formula & space group & method & computed band gap [eV] \\
\hline
SrCaSnPbTe4 & P2/m & DFT (LDA) & 1.26 \\